Ru20Si80 in amorphous form, quenched from the melt | PBEsol (remark: not fully relaxed; a learned potential made the glass) | shortest distance from Ru to the nearest Ru: 2.75 Å | shortest distance from Ru to the nearest Si: 2.26 Å | shortest distance from Si to the nearest Si: 2.29 Å
Ru35Si65 in amorphous form, quenched from the melt | PBEsol (remark: a learned potential made the glass) | shortest distance from Ru to the nearest Ru: 2.74 Å | shortest distance from Ru to the nearest Si: 2.22 Å | shortest distance from Si to the nearest Si: 2.25 Å